First-principles data

According to r²SCAN, orthorhombic Ba4O3H2 in Cmce, no. 64 has an E_f of -2.02 eV per atom.
At the r²SCAN level, orthorhombic MgCoAl4 in Pmma, no. 51 shows a volumetric mass density of 3.30 g/cc, a decomposition energy ΔEd (compound minus competing phases) of 23 meV per atom, a cohesive energy (E_coh) of 3.70 eV per atom and a density of states at the Fermi energy of 0.24 per eV per atom.
According to r²SCAN, the (111) surface of Li13P4N10Br3 in Fm-3m has an ionization potential (IP) of 4.39 eV.
According to band alignment in G0W0 (on r2SCAN's bands), the (11-20) surface plane of rhombohedral CaBiO3 in R3, no. 146 has a G0W0 ionization potential of 6.74 eV and a depth of the G0W0 conduction band minimum below the vacuum level at the most stable surface of 3.48 eV.
At the r2SCAN+D4 level, the (001) surface plane of tetragonal HfBi in P4/nmm, no. 129 shows a surface energy per unit area of 0.18 J/m^2.
At the the study of adsorption in HSE06 (starting from r2SCAN's structures) level, the (130) surface of Ti4GaN2 in Cmcm shows a hydrogen adsorption energy calculated with the HSE06 hybrid functional of -1.24 eV, a nitrogen adsorption energy calculated with the HSE06 hybrid functional of -2.25 eV and a HSE06 adsorption energy difference ΔE_H* − ΔE_N* of 1.01 eV.
According to vdW-DF-cx, Ba2PtCu in P63/mmc has a V/N of 34.7 Å³ per atom.
According to HSE, tetragonal Ba3VO5 in I4/mcm, no. 140 (remark: the magnetic order is undecided) has a max. atomic moment of 0.71 Bohr magnetons, a magnetic polarization J of 0.00 T and an energy of the lowest non-ferromagnetic order relative to the ferromagnetic state of 0.0 meV per magnetic atom.
According to r²SCAN, tetragonal PdCd8Zn7Si16P32 in I-4, no. 82 has a V/N of 20.0 Å³ per atom.
According to HSE, Cd2Sb2O7 in Fd-3m has a theoretical minimum direct band gap of 2.44 eV.
At the r2SCAN with the RPA's correction level, a neutral N vacancy defect in hexagonal ScTaN2 in P63/mmc, no. 194 shows a RPA-corrected nitrogen vacancy formation energy of 4.55 eV.
At the r²SCAN level, the (130) surface plane of monoclinic Lu15ScO16Se8 in Cm, no. 8 shows a surface energy per unit area of 0.89 J/m^2.
According to r2SCAN+U, the (110) surface plane of orthorhombic FeTi2O5 in Cmcm, no. 63 has a CO adsorption energy at a metal or metalloid cation site of -0.42 eV.
According to HSE06+D3, orthorhombic PbGeS2 in Pmc21, no. 26 has a V/N of 22.1 Å³ per atom.
At the r²SCAN level, the (0001) surface of NiGeTeO6 in P312 shows an ionization potential (IP) of 6.83 eV.
At the r²SCAN level, the (0001) surface plane of hexagonal NbAu2 in P6/mmm, no. 191 shows a surface energy per unit area of 1.63 J/m^2.